First-principles data

| crystal | symmetry | system | theory | remark | result |
|---|---|---|---|---|---|
| CoNiCu₂ | No. 187 | Zn_Co center, 25% Zn | PBEsol | - | average DOS within approximately ±0.4 eV of the Fermi level 0.960 states/eV per atom; DOS spin polarization near E_F -32.58 %; total spin moment m_s of the cell 5.17 μB; largest on-site spin moment 1.649 μB |
| Fe3Pt2Pd | P4/mmm | (101) surface, 10.4 Å film | r2SCAN | - | net spin moment 1.78 μB per atom |
| RhCu₅ | No. 123 | (110) face, 7.3 Å film | vdW-DF-cx | doubtful: it includes the strain energy of another functional's geometry | E_surf 2.30 J m-2 |
| PdAg₅ | No. 65 | - | r2SCAN | - | average DOS within approximately ±0.2 eV of the Fermi level 0.249 states/eV per atom |
| AuIn₂Sn₂Sb | No. 166 | - | r2SCAN+SOC | - | E_form 0.00 eV atom⁻¹ |
| Ti4GaC2S | P-6m2 | (11-20) surface, 4.7 Å film | r2SCAN | - | work function 3.83 eV |
| CaIrIn4 | Pmma | (001) surface, 22.3 Å film | r2SCAN | - | work function 3.45 eV |
| In₆NP₂As₃ | No. 1 | neutral V_In center (site 2 of 6), 24-atom cell, from the pure elements | r2SCAN+D3(BJ) | - | formation enthalpy 4.08 eV |